Computed values

amorphous-phase TiSi$_2$O$_6$, reaction Si-O + NH3 → Si-NH2 + H-O of one molecule with one Si-O bond, at one 1.61 Å bond picked for a low product, with the attacked Si bonded to 4 O, and the leaving O to 1 Si and 1 Ti at an angle of 159° to the bond by transition-state theory on r2SCAN+rVV10 (remark: not checked against measurements; a learned potential made the glass; other bonds change too; may be several orders of magnitude too high; the search is unsure in glasses with a metal; the highest of 3 saddles; rough, as the saddle's unstable mode wasn't resolved; includes a lasting rearrangement of the glass; no tunnelling or back reaction) => log10(r/s⁻¹) for the per-bond rate r at 25 °C and an equilibrium gas pressure of 1 bar 3.5
amorphous-phase CaMgSi$_2$O$_6$, reaction Si-O + NH3 → Si-NH2 + H-O of one molecule with one Si-O bond, at one 1.62 Å bond picked for a low transition state, with the attacked Si bonded to 4 O, and the leaving O to 1 Si, 2 Mg and 1 Ca at angles of 77°, 96° and 147° to the bond by transition-state theory on r2SCAN+rVV10 (remark: not checked against measurements; a learned potential made the glass; other bonds change too; may be several orders of magnitude too high; the search is unsure in glasses with a metal; the highest of 3 saddles; rough, as the saddle's unstable mode wasn't resolved; the attacked bond doesn't fully break; no tunnelling or back reaction) => log10(r/s⁻¹) for the per-bond rate r at 25 °C and an equilibrium gas pressure of 1 bar -14.0
amorphous SiO$_2$ (OH/Si = 1/6, modeled as Si$_{36}$O$_{75}$H$_6$), reaction Si-OH + HBr → Si-Br + H2O of one molecule with one Si-OH bond, at one 1.61 Å bond picked as typical, with the attacked Si bonded to 4 O, and the leaving O to 1 H and 1 Si at an angle of 121° to the bond by transition-state theory on r2SCAN+rVV10 (remark: not checked against measurements; the glass is a bond-switching model; may be several orders of magnitude too high; the highest of 2 saddles; includes a lasting rearrangement of the glass; a higher saddle may lie on the way; no tunnelling or back reaction) => log10(r/s⁻¹) for the per-bond rate r at 25 °C and an equilibrium gas pressure of 1 bar -13.7
a-Si:H with 10 at.% H (H$_{12}$Si$_{108}$ model), reaction Si-Si + HBr → Si-Br + H-Si of one molecule with one Si-Si bond, at one 2.33 Å bond picked for a low transition state, with the attacked Si bonded to 4 Si, and the leaving Si to 4 Si at angles of 89°, 111° and 134° to the bond by transition-state theory on r2SCAN+rVV10 (remark: not checked against measurements; a learned potential made the glass; other bonds change too; some cells of the glass have a lower form; may be several orders of magnitude too high; the attacked bond doesn't fully break; no tunnelling or back reaction) => log10(r/s⁻¹) for the per-bond rate r at 25 °C and an equilibrium gas pressure of 1 bar 7.6